First-principles data

Ni substituting for Zn (site 4 of 7) in MgZn7O8 (R3m) (1 in 21) was studied in HISS, where its theoretical largest energy gap near the Fermi level equals 2.944 eV, its theoretical energy of the lowest unoccupied state relative to the highest occupied state equals 2.944 eV, its total spin magnetic moment of the cell equals 2 Bohr magnetons and its largest on-site spin moment equals 1.741 Bohr magnetons. A thin film exposing the (100) face of Ga2Nb2Ti (~14 Å thick, indexed on the ordered crystal's axes, outermost Ga replaced by Al) was studied in r²SCAN, where its theoretical VBM–CBM gap equals 0.0 eV.